Calculated properties

Crystal & Space group & Case & Functional & Remark & Result \\
\hline
bilayer of GaSe-type GaInS2 (S-Ga-In-S from the bottom) on PtSe2 midway between AbC AbbA and AbC BccB stacking & - & anion positions in capital letters, lowest plane first, strained to remove the lattice mismatch & LDA & not checked against measurements & energy relative to AbC AbbA stacking 32.00 meV per unit cell; vertical separation between the closest atomic planes of neighboring layers 3.040 Å; electrostatic potential step Δφ across the slab (vacuum above minus below) -276.0 mV \\
bixbyite In$_{2}$O$_{3}$ & Ia$\bar{3}$ & V$_\text{O}$–Hf$_\text{In}$, In sublattice position coordinated by 6 O atoms, mean separation 2.19 Å, total spin magnetization 1 μB (charge state +2), 0 μB (charge state +1) & DD-r²SCAN & the pair isn't bound at some charges; the host also self-traps holes; such values missed their lab check & PL band width W(0 K) for hole capture by the +1 state 0.42 eV \\
In-Ga-Zn oxide (amorphous, 1:2:1 metal atomic ratio) & - & O atom (of a hydroxyl; neighbours Ga at 1.90 Å (which has 4 O), Ga at 1.95 Å (5 O); H at 0.967 Å; 0.97 Å from the defect) at interstitial H (charge +1; as a hydroxyl; nearest metals Ga at 2.4 Å, Ga at 2.5 Å, Zn at 2.9 Å, In at 3.1 Å and Ga at 3.2 Å), convolved with a 1 eV broadening function, energies calibrated on the observed peak of ZnO & r²SCAN with half a core hole & such values missed their lab check; a learned potential made the glass & photon energy at which the O K-edge absorption cross section first reaches 0.25 Mb 534.84 eV; absorption-weighted mean photon energy ⟨E⟩ at the O K edge from 528 to 548 eV 540.44 eV; X-ray absorption peak energy E$_{p}$ (O K edge, 1st of 2 peaks) 538.4 eV; energy of the 2nd of 2 peaks in the O K-edge XANES 547.2 eV \\
hafnium zirconium oxide HfZrO$_{4}$ & Pc & Ti$_\text{Hf}$–Ga$_\text{Hf}$, polar orthorhombic phase, Hf and Zr in alternate (001) planes, charge 0, spin 1/2, about C1 symmetry, nucleus: Zr with 7 O at 2.03 to 2.25 Å, 2.18 Å from the atom with the most spin & r²SCAN on HSE06 geometries & hardly checked against measurements for such a metal; a lower, rearranged state exists; the isotropic part lacks core polarization; in a test radical the isotropic part was over 25% off the all-electron value & ⁹¹Zr dipolar hyperfine term T (A∥ = a$_{iso}$ + 2T) -0.39 MHz \\
Ga interstitial in a-LaAlO$_{3}$ & - & charge state +3, averaged over cells & DD-PBE0 on r²SCAN geometries & not checked against measurements; a learned potential made the glass; a lower path may be missing; the glass settles at the lowest site, which raises the barrier & barrier for 10 Å migration out of its deepest site 3.52 eV \\
hydroxylated wz-ZnO(0001) (5.6 μ-OH nm⁻²) & - & C atom (in C6H16NSi; bonded to 3 H and C; one of 4 alike) of reacted SiH3(NiPr2) (split into C6H16NSi (on O) and H (on Zn)), areal coverage of 0.92 per square nanometer & r²SCAN ΔSCF on r²SCAN+rVV10 geometries & its lab check passed, but had no case like this; the slab has an unscreened polarization field; the slab's own field lowers the top's lines by roughly 0.2 eV against the substrate's; other products may be lower & E$_{B}$(C 1s) (adsorbate-free surface E$_{vac}$ = 0, calibrated to one experimental line) 288.44 eV \\
thermal ALD of Ru on Ru(0001) from Ru(CO)5, then NH3 & - & doses: 10 Pa for 2 s then 100 Pa for 10 s, with 5 s purges & a mean-field microkinetic model on r²SCAN+rVV10//rev-vdW-DF2 (worse than guessing on published processes) & this model missed its lab check; the model has no sink for the precursor's carbon, so any that stays limits growth; unlimited, CVD-like growth from an endless supply of gas, with solid C favoured & net Ru atom uptake per ALD cycle at 200 °C 100 atoms/nm²; net Ru atom uptake per ALD cycle at 300 °C 22000 atoms/nm² \\
Si-O bond breaking by aqueous F⁻ etchant in the SiF$_{3}$-OAl(OH)$_{2}$(H$_{2}$O) cluster model of Al silicate & - & associative attack at 1 molar etchant, with 3 more water molecules included explicitly & ωB97M-V/SMD//B3LYP-D4 & this method missed its lab check; includes the metal's uptake of water; the metal may hold too few waters; forms with a further bridge, which can be much lower, were left out & Gibbs free energy of the reactant complex relative to the separated reactants at 25 °C -13.5 kJ mol⁻¹; ΔG of TS1 for Si-F bond formation at 25 °C with respect to the separate reactants -1.1 kJ mol⁻¹; G(first intermediate, adduct) − G(separated reactants) at 25 °C -29.1 kJ mol⁻¹; ΔG(separated reactants → TS2) at 25 °C (H transfer) -13.6 kJ mol⁻¹; second-intermediate free energy referenced to the free reactants (adduct, 25 °C) -21.0 kJ mol⁻¹; ΔG(TS3, Si–O formation) vs. separated reactants at 25 °C -9.0 kJ mol⁻¹ \\
gaseous Ga(NH2)(NHtBu)2⁺ & - & doublet, cation of: amidobis(tert-butylamido)gallium & ωB97X-D3(BJ) & - & lowest Hirshfeld spin population on one tert-butylamido ligand 0.01; highest Hirshfeld spin population on one tert-butylamido ligand 0.96 \\
anatase (TiO$_{2}$) & - & point defect Ni$_\text{Ti}$, total magnetic moment 2 μB for q = +2 and 1 μB for q = +1 & HISS + one-dimensional multiphonon theory with HSE06 coupling & the same atoms are lower as another defect; the host also self-traps holes; such values missed their lab check badly, and real capture can be far faster & σ$_{p}$(T = 300 K) for direct multiphonon capture of a hole at a defect of charge +1 1.4e-16 cm² \\
one C atom replacing Si in the vicinity of the SiO$_{2}$/4H-SiC(1$\bar{1}$00) interface & - & within a-SiO$_{2}$, 5.8 Å beyond interface 1, first shell of 4 O & HISS & one site in one model; includes a wider rearrangement of the stack; not converged with the cell's size; its depth differs with its charge; the same calculation in HSE06 missed its lab check & thermodynamic transition level ε(+1/0) relative to the 4H-SiC valence band maximum 0.52 eV \\
cubic Y$_{2}$O$_{3}$ & - & V$_\text{O}$–Si$_\text{Y}$, charge 0, spin 1/2, on the Y site with 6 O at a mean 2.28 Å, about C1 symmetry, nucleus: O with 3 Y at 2.17 to 2.20 Å, 3.36 Å from the atom with the most spin & DD-PBE0 on HSE06 geometries & this charge is never the stable one & isotropic ¹⁷O HFCC -6.71 MHz; ¹⁷O anisotropic hfi parameter (A∥ − a)/2 -1.64 MHz; electric quadrupole interaction constant eQV_zz/h of O-17 0.63 MHz; local spin population from Voronoi analysis 0.022 electrons \\
layered hexagonal (held flat) GaN with Mg on 8.33% of the cation sites and Ta on 4.17% of the cation sites & - & stress-free, one quasi-random Ga42Mg4Ta2N48 cell & r²SCAN+rVV10 & - & volume per cation 22.44 Å3; axial ratio 1.397 \\
indium phosphide InP & - & point defect Ni$_\text{In}$, total magnetic moment 3 μB for q = 0 and 2 μB for q = -1 & HISS & a lower electronic state was found; such values missed their lab check & ΔE$_{rel}$ at q = 0, initial geometry q = -1 0.13 eV; electron–phonon coupling strength (Huang–Rhys factor) in charge state 0, from the geometry of charge state -1 8.1; effective mode energy in charge state 0, one-dimensional 0/-1 configuration coordinate 14 meV; ΔE$_{rel}$ at q = -1, initial geometry q = 0 0.10 eV; electron–phonon coupling strength (Huang–Rhys factor) in charge state -1, from the geometry of charge state 0 5.7; effective mode energy in charge state -1, one-dimensional 0/-1 configuration coordinate 15 meV \\
clean (010) face of orthorhombic NiSi (Pnma, shortest axis b) & - & W atom (bonded to 5 Cl, and to 2 Si and 2 Ni of the surface) of intact adsorbed WCl5, areal coverage of 0.89 per square nanometer & r²SCAN on r²SCAN+rVV10 geometries & the thin slab distorts; the surface is metastable, as it has a lower form; at best metastable, as a reacted form is lower & Q$_{Bader}$ of W (ground state) 1.43 e; q$_{Bader}$(W) with the core hole (hole charge included) 0.96 e; W local magnetic moment (spin part, ground state) 1.38 Bohr magnetons; on-site spin magnetic moment μ$_{s}$ of W (XPS final state, with core hole) 0.69 Bohr magnetons; ΔN$_{Bader}$ of the adsorbate (core-hole state minus ground state, overestimates charge transfer) 1.26 \\
monoclinic ZrO2 & P21/c & Mg on Zr's site next to Ta on Zr's site, charge 0, spin 1/2, about C1 symmetry, nucleus: O with 3 Zr at 2.03 to 2.18 Å, 2.92 Å from the atom with the most spin & HSE & this charge is never the stable one & ¹⁷O HFC principal value A$_{ii}$ (lowest in magnitude) 0.27 MHz; intermediate-magnitude principal value of the ¹⁷O hyperfine tensor 0.61 MHz; oxygen-17 hyperfine interaction tensor eigenvalue farthest from zero -12.6 MHz; core contribution to the ¹⁷O Fermi contact term 3.56 MHz \\